[PET-OMat-S (machine-learned potential)] Ti2Cr2N3 in I4/mmm: lowest optical phonon at the zone centre (negative if imaginary) = 98.02 cm⁻¹
[PET-MAD-S 1.6 (machine-learned potential)] Al9Ag2Cu4 in C2/m, #12: bulk modulus = 98 GPa
[DFT (PBEsol)] Co9CrV2 in P4/mmm, #123: bulk modulus = 284 GPa
[hybrid DFT (HSE06)] Ag4Au3 in I4/mmm, #139: formation energy = 0.0 eV per atom
[r2SCAN+rVV10] gamma-dinickel orthosilicate, under biaxial strain of +3% in the (001) plane, other dimensions fixed: net magnetic moment = 0.6 μB per atom
[DFT (r2SCAN)] SnIrHf in F-43m, #216: formation energy = -0.8 eV per atom
[DFT (LDA)] tetragonal CHN in I4mm, at 2 GPa (remark: without LO-TO splitting): highest zone-center phonon frequency = 2855 cm⁻¹
[DFT (PBEsol)] Pb3SnBeTe5 in R3m: density = 7.652 g/cm³, mean distance to the nearest neighbour = 2.994 Å, lattice constant a = 4.325 Å, lattice constant c = 55.74 Å, mean distance from the Be site to its 6 nearest neighbours = 2.881 Å